Crystal; Symmetry; Case; measured; Method; Remark; Result
MnRhNiPb; F-43m; -; -; r2SCAN; -; calculated Eg 0.0 eV
NbRh3; Pm-3m; at 7.5 GPa; -; r2SCAN; -; "D(E) averaged from about 0.2 eV below to about 0.2 eV above EF 0.511 states/eV per atom; Fermi velocity averaged over the Fermi surface 5.643 10⁵ m/s"
bismuth telluroiodide; -; ultrathin sheet, biaxially strained in plane by +1.5%; -; HSE06@PBE; doubtful; E_vac − E_CBM 4.2 eV
BeO; P42/mnm; -; BeO (P63mc): band gap = 10.6 eV; PBE0; -; calculated Eg^dir 9.712 eV